ADP (monoammonium phosphate) [I-42d, no. 122], negative charge carriers (e⁻) by r²SCAN + spin-orbit coupling => Seebeck coefficient at 600 K (doping 1e+18 per cm³) -498 μV/K, Seebeck coefficient at 600 K (doping 1e+19 per cm³) -303 μV/K, Seebeck coefficient at 600 K (doping 1e+20 per cm³) -127 μV/K
BiZnInS4 (bismuth zinc indium sulfide) [Imma, no. 74], negative charge carriers (e⁻) by HSE06 + spin-orbit coupling => Seebeck coefficient at 600 K (doping 1e+18 per cm³) -410 μV/K, Seebeck coefficient at 600 K (doping 1e+19 per cm³) -221 μV/K, Seebeck coefficient at 600 K (doping 1e+20 per cm³) -90 μV/K
ordered MgSe0.75S0.25 [R3m, no. 160], p-type carriers by HSE06 + spin-orbit coupling => Seebeck coefficient at 600 K (doping 1e+18 per cm³) 630 μV/K, Seebeck coefficient at 600 K (doping 1e+19 per cm³) 434 μV/K, Seebeck coefficient at 600 K (doping 1e+20 per cm³) 251 μV/K, Seebeck coefficient at 600 K (doping 1e+21 per cm³) 127 μV/K
cubic SrTiO3 [Pm-3m], holes by HSE06 + spin-orbit coupling => Seebeck coefficient at 600 K (doping 1e+18 per cm³) 797 μV/K, Seebeck coefficient at 600 K (doping 1e+19 per cm³) 599 μV/K, Seebeck coefficient at 600 K (doping 1e+20 per cm³) 401 μV/K, Seebeck coefficient at 600 K (doping 1e+21 per cm³) 209 μV/K
TeSO5 [P-1], electrons by r²SCAN + spin-orbit coupling (remark: The electrons are so heavy that they may hop rather than move in bands, which the calculation assumes) => Seebeck coefficient at 600 K (doping 1e+18 per cm³) -722 μV/K, Seebeck coefficient at 600 K (doping 1e+19 per cm³) -523 μV/K, Seebeck coefficient at 600 K (doping 1e+20 per cm³) -324 μV/K, Seebeck coefficient at 600 K (doping 1e+21 per cm³) -119 μV/K
ordered Sr0.5Ca0.5Te [R-3m, no. 166], p-type carriers by HSE06 + spin-orbit coupling => Seebeck coefficient at 600 K (doping 1e+18 per cm³) 543 μV/K, Seebeck coefficient at 600 K (doping 1e+19 per cm³) 346 μV/K, Seebeck coefficient at 600 K (doping 1e+20 per cm³) 163 μV/K, Seebeck coefficient at 600 K (doping 1e+21 per cm³) 50 μV/K
MgHf2O5 (magnesium hafnium oxide) [Cmcm, no. 63], negative charge carriers (e⁻) by HSE06 + spin-orbit coupling => Seebeck coefficient at 600 K (doping 1e+18 per cm³) -522 μV/K, Seebeck coefficient at 600 K (doping 1e+19 per cm³) -328 μV/K, Seebeck coefficient at 600 K (doping 1e+20 per cm³) -170 μV/K, Seebeck coefficient at 600 K (doping 1e+21 per cm³) -80 μV/K
CuGaSeS [Cc, no. 9], p-type carriers by r²SCAN + spin-orbit coupling (remark: The undoped crystal's own electrons and holes change the coefficient by 10 μV/K or more up to 10¹⁸ per cm³ at 900 K, and the second set's often at heavier doping and lower temperature too. Those values hang on the gap, and on giving electrons and holes the same relaxation time. r2SCAN usually makes a gap too narrow. HSE06 gives these bands a gap of 1.72 eV) => Seebeck coefficient at 600 K (doping 1e+18 per cm³) 629 μV/K, Seebeck coefficient at 600 K (doping 1e+19 per cm³) 433 μV/K, Seebeck coefficient at 600 K (doping 1e+20 per cm³) 254 μV/K, Seebeck coefficient at 600 K (doping 1e+21 per cm³) 127 μV/K
AgGaGeSe4 [I-4, no. 82], p-type carriers by HSE06 + spin-orbit coupling => Seebeck coefficient at 600 K (doping 1e+18 per cm³) 757 μV/K, Seebeck coefficient at 600 K (doping 1e+19 per cm³) 559 μV/K, Seebeck coefficient at 600 K (doping 1e+20 per cm³) 363 μV/K, Seebeck coefficient at 600 K (doping 1e+21 per cm³) 176 μV/K
TiCoAs (titanium cobalt arsenide) [Pnma, no. 62], negative charge carriers (e⁻) by r²SCAN + spin-orbit coupling (remark: The undoped crystal's own electrons and holes change the coefficient by 10 μV/K or more up to 10²⁰ per cm³ at 300 K, up to 10²¹ at 600 K and up to 10²¹ at 900 K, and the second set's often at heavier doping and lower temperature too. Those values hang on the overlap, and on giving electrons and holes the same relaxation time. r2SCAN can close a real gap. HSE06 gives these bands no gap) => Seebeck coefficient at 600 K (doping 1e+18 per cm³) -11 μV/K, Seebeck coefficient at 600 K (doping 1e+19 per cm³) -11 μV/K, Seebeck coefficient at 600 K (doping 1e+20 per cm³) -16 μV/K, Seebeck coefficient at 600 K (doping 1e+21 per cm³) -47 μV/K
Na2AuAs (sodium gold arsenide) [Cmcm, no. 63], negative charge carriers (e⁻) by HSE06 + spin-orbit coupling => Seebeck coefficient at 600 K (doping 1e+18 per cm³) -481 μV/K, Seebeck coefficient at 600 K (doping 1e+19 per cm³) -290 μV/K, Seebeck coefficient at 600 K (doping 1e+20 per cm³) -122 μV/K
Tm(OH)2Cl [P21/m, no. 11], negative charge carriers (e⁻) by HSE06 => Seebeck coefficient at 600 K (doping 1e+18 per cm³) -586 μV/K, Seebeck coefficient at 600 K (doping 1e+19 per cm³) -389 μV/K, Seebeck coefficient at 600 K (doping 1e+20 per cm³) -201 μV/K, Seebeck coefficient at 600 K (doping 1e+21 per cm³) -73 μV/K
Ba3In4O9 [R32], holes by r²SCAN + spin-orbit coupling => Seebeck coefficient at 600 K (doping 1e+18 per cm³) 808 μV/K, Seebeck coefficient at 600 K (doping 1e+19 per cm³) 610 μV/K, Seebeck coefficient at 600 K (doping 1e+20 per cm³) 411 μV/K, Seebeck coefficient at 600 K (doping 1e+21 per cm³) 211 μV/K
CoP2 [P21/c], holes by HSE06 + spin-orbit coupling => Seebeck coefficient at 600 K (doping 1e+18 per cm³) 615 μV/K, Seebeck coefficient at 600 K (doping 1e+19 per cm³) 428 μV/K, Seebeck coefficient at 600 K (doping 1e+20 per cm³) 246 μV/K, Seebeck coefficient at 600 K (doping 1e+21 per cm³) 102 μV/K
AlPO4 (aluminium orthophosphate) [P21, no. 4], p-type carriers by HSE06 + spin-orbit coupling => Seebeck coefficient at 600 K (doping 1e+18 per cm³) 780 μV/K, Seebeck coefficient at 600 K (doping 1e+19 per cm³) 582 μV/K, Seebeck coefficient at 600 K (doping 1e+20 per cm³) 384 μV/K, Seebeck coefficient at 600 K (doping 1e+21 per cm³) 191 μV/K
Sr3(BO3)2 (strontium orthoborate) [R-3c, no. 167], negative charge carriers (e⁻) by r²SCAN + spin-orbit coupling => Seebeck coefficient at 600 K (doping 1e+18 per cm³) -491 μV/K, Seebeck coefficient at 600 K (doping 1e+19 per cm³) -295 μV/K, Seebeck coefficient at 600 K (doping 1e+20 per cm³) -122 μV/K
PbZrO4 (lead zirconium oxide) [I41md, no. 109], p-type carriers by r²SCAN + spin-orbit coupling => Seebeck coefficient at 600 K (doping 1e+18 per cm³) 670 μV/K, Seebeck coefficient at 600 K (doping 1e+19 per cm³) 472 μV/K, Seebeck coefficient at 600 K (doping 1e+20 per cm³) 278 μV/K, Seebeck coefficient at 600 K (doping 1e+21 per cm³) 112 μV/K
Sr3Sc2O6 (strontium scandium oxide) [I4/mmm, no. 139], negative charge carriers (e⁻) by HSE06 + spin-orbit coupling => Seebeck coefficient at 600 K (doping 1e+18 per cm³) -620 μV/K, Seebeck coefficient at 600 K (doping 1e+19 per cm³) -422 μV/K, Seebeck coefficient at 600 K (doping 1e+20 per cm³) -224 μV/K, Seebeck coefficient at 600 K (doping 1e+21 per cm³) -51 μV/K
Ba2CaMgAl2F14 [C2/c, no. 15], negative charge carriers (e⁻) by HSE06 + spin-orbit coupling => Seebeck coefficient at 600 K (doping 1e+18 per cm³) -497 μV/K, Seebeck coefficient at 600 K (doping 1e+19 per cm³) -301 μV/K, Seebeck coefficient at 600 K (doping 1e+20 per cm³) -127 μV/K
Mg2TeO5 [C2/c, no. 15], p-type carriers by HSE06 + spin-orbit coupling => Seebeck coefficient at 600 K (doping 1e+18 per cm³) 784 μV/K, Seebeck coefficient at 600 K (doping 1e+19 per cm³) 585 μV/K, Seebeck coefficient at 600 K (doping 1e+20 per cm³) 387 μV/K, Seebeck coefficient at 600 K (doping 1e+21 per cm³) 194 μV/K
antiperovskite Sc3PbB, p-type carriers by r²SCAN + spin-orbit coupling (remark: The undoped crystal's own electrons and holes change the coefficient by 10 μV/K or more up to 10²¹ per cm³ at 300 K, up to 10²¹ at 600 K and up to 10²¹ at 900 K, and the second set's often at heavier doping and lower temperature too. Those values hang on the overlap, and on giving electrons and holes the same relaxation time. r2SCAN can close a real gap. HSE06 gives these bands no gap) => Seebeck coefficient at 600 K (doping 1e+18 per cm³) 39 μV/K, Seebeck coefficient at 600 K (doping 1e+19 per cm³) 40 μV/K, Seebeck coefficient at 600 K (doping 1e+20 per cm³) 44 μV/K, Seebeck coefficient at 600 K (doping 1e+21 per cm³) 57 μV/K
SiP (silicon monophosphide) [R-3m, no. 166], negative charge carriers (e⁻) by r²SCAN + spin-orbit coupling (remark: The undoped crystal's own electrons and holes change the coefficient by 10 μV/K or more up to 10¹⁸ per cm³ at 600 K and up to 10¹⁹ at 900 K, and the second set's often at heavier doping and lower temperature too. Those values hang on the gap, and on giving electrons and holes the same relaxation time. r2SCAN usually makes a gap too narrow. HSE06 gives these bands a gap of 1.09 eV) => Seebeck coefficient at 600 K (doping 1e+18 per cm³) -657 μV/K, Seebeck coefficient at 600 K (doping 1e+19 per cm³) -470 μV/K, Seebeck coefficient at 600 K (doping 1e+20 per cm³) -279 μV/K, Seebeck coefficient at 600 K (doping 1e+21 per cm³) -119 μV/K
AgCu2TaS4 (silver copper tantalum sulfide) [P-42m, no. 111], p-type carriers by r²SCAN + spin-orbit coupling => Seebeck coefficient at 600 K (doping 1e+18 per cm³) 670 μV/K, Seebeck coefficient at 600 K (doping 1e+19 per cm³) 472 μV/K, Seebeck coefficient at 600 K (doping 1e+20 per cm³) 281 μV/K, Seebeck coefficient at 600 K (doping 1e+21 per cm³) 121 μV/K
AgAsO3 [C2/m, no. 12], negative charge carriers (e⁻) by r²SCAN + spin-orbit coupling (remark: The undoped crystal's own electrons and holes change the coefficient by 10 μV/K or more up to 10¹⁸ per cm³ at 900 K, and the second set's often at heavier doping and lower temperature too. Those values hang on the gap, and on giving electrons and holes the same relaxation time. r2SCAN usually makes a gap too narrow. HSE06 gives these bands a gap of 1.97 eV) => Seebeck coefficient at 600 K (doping 1e+18 per cm³) -427 μV/K, Seebeck coefficient at 600 K (doping 1e+19 per cm³) -235 μV/K, Seebeck coefficient at 600 K (doping 1e+20 per cm³) -84 μV/K